amorphous silicon oxycarbide with 9% C and no H (modelled as Si42C10O64), reaction Si-O + CH3OH → Si-OCH3 + H-O of one molecule with one Si-O bond, at one 1.67 Å bond picked for a low transition state, with the attacked Si bonded to 4 O, and the leaving O to 2 Si at an angle of 133° to the bond, at the transition state by r2SCAN+rVV10 (remark: the glass is a bond-switching model) → magnitude of the imaginary frequency with all other glass atoms fixed 496 cm⁻¹, Si–O distance (attacked atom to leaving atom) 2.07 Å, distance between the attacked Si and the O of the molecule 1.75 Å, separation between the incoming molecule's O and the transferred H 1.08 Å, distance between the leaving-group oxygen and the transferring hydrogen 1.39 Å
a-Si:H with C_H = 10 at.% (simulation cell: H12Si108), reaction Si-H + HBr → Si-Br + H2 of one molecule with one Si-H bond, at one 1.49 Å bond picked for a low transition state, with the attacked Si bonded to H at 1.49, Si at 2.37, Si at 2.42 and Si at 2.48 Å, and the leaving H to 1 Si, at the transition state by r2SCAN+rVV10 (remark: a learned potential made the glass; other bonds change too; the highest of 3 saddles; a higher saddle may lie on the way; the gap nearly closes, so one determinant may be unreliable) → magnitude of the imaginary frequency with all other glass atoms fixed 70 cm⁻¹, Si–H distance (attacked atom to leaving atom) 3.21 Å, distance between the attacked Si and the Br of the molecule 3.09 Å, separation between the incoming molecule's Br and the transferred H 3.19 Å, distance between the leaving H and the transferred H 0.75 Å